Simulation summary

Crystal, Symmetry, System, Theory, Remark, Result
YPt₂Ga, -, "(101̄0)-oriented film, slab thickness of about 11 Å, surface indexed in the ordered cell", DFT (r2SCAN), -, density of states within about 0.2 eV of the Fermi level 0.453 states/eV per atom
MoVC2, P-3m1, -, r²SCAN+D3(BJ)-ATM, -, density of states within about 0.2 eV of the Fermi level 0.767 states/eV per atom; mean Fermi velocity 3.019 10⁵ m/s
delta-Pd₂Al₃ (101̄0), -, thickness t = 18.2 Å, v2-sregTM, -, density of states within about 0.2 eV of the Fermi level 0.293 states/eV per atom
LaCuGa₃ (100), "I4mm, #107", thickness t = 6.4 Å, DFT (LDA), doubtful, density of states within about 0.2 eV of the Fermi level 0.509 states/eV per atom
Nb₃Al₈ (100), "C2/m, #12", thickness t = 4.6 Å, DFT (r2SCAN), -, density of states within about 0.2 eV of the Fermi level 0.423 states/eV per atom
Ti3Ru, Immm, -, hybrid DFT (HSE06), -, density of states within about 0.2 eV of the Fermi level 0.761 states/eV per atom; mean Fermi velocity 3.208 10⁵ m/s
ZrMnGe (010), "Pnma, #62", thickness t = 3.7 Å, vdW-DF-C09, -, density of states within about 0.2 eV of the Fermi level 0.971 states/eV per atom; spin polarisation near the Fermi level -39.20 %; largest spin moment on one atom 3.308 μB
Ag₃Al₄ (101̄1), "R3̄m, #166", thickness t = 7.6 Å, v2-sregTM, -, density of states within about 0.2 eV of the Fermi level 0.371 states/eV per atom
SrRuGa (101), "P4/nmm, #129", thickness t = 3.8 Å, optB88-vdW, -, density of states within about 0.2 eV of the Fermi level 0.534 states/eV per atom
Ba₈Au₂P (001), "C2/m, #12", thickness t = 14.8 Å, hybrid DFT (HSE06), -, density of states within about 0.2 eV of the Fermi level 0.866 states/eV per atom
Ru3Co2, P-3m1, "(10-10) surface, 4.6 Å film", DFT-PBEsol, -, density of states within about 0.2 eV of the Fermi level 1.564 states/eV per atom; spin polarisation near the Fermi level -10.08 %; largest spin moment on one atom 1.615 μB
CePtZn, Pnma, "(001) surface, 7.9 Å film", DFT-PBEsol, -, density of states within about 0.2 eV of the Fermi level 2.750 states/eV per atom; spin polarisation near the Fermi level 67.30 %; largest spin moment on one atom 0.841 μB
UNi₂In (110), "Fm3̄m, #225", thickness t = 4.5 Å, PBEsol+SOC, -, "density of states within about 0.2 eV of the Fermi level 2.132 states/eV per atom; largest spin moment on one atom 1.712 μB; largest orbital moment on one atom, in size 2.505 μB"
TiRu₂Ni₃Al₄ (110), "P4mm, #99", thickness t = 4.2 Å, HSE12s, -, density of states within about 0.2 eV of the Fermi level 0.354 states/eV per atom
Pt₂NiCuAl₆ (112̄0), "P3m1, #156", thickness t = 4.1 Å, hybrid DFT (HSE06), doubtful, density of states within about 0.2 eV of the Fermi level 0.306 states/eV per atom
Ti₄Ni₂P₃ (010), "Amm2, #38", thickness t = 21.4 Å, HSEsol, -, density of states within about 0.2 eV of the Fermi level 0.383 states/eV per atom